Simulation summary

According to ωB97X-D3(BJ), the abstraction TS for YCl3(g) + SiCl3(g) → YCl2(g) + SiCl4(g) (on the S = 1/2 spin surface) has a net spin population on the first reactant's atoms of 0.18.
At the ωB97X-D3(BJ) level, the product complex (PC) for the ligand exchange PtHF5(g) + AlH3(g) → PtH2F4(g) + AlH2F(g) (on the triplet surface) shows a net spin population on the first reactant's atoms of 1.03.
At the ωB97X-D3(BJ) level, the reactant complex for gas-phase abstraction from RuF5 by GeH3 to give RuF4 and GeH3F (quintet) shows a net spin population on the first reactant's atoms of 3.06.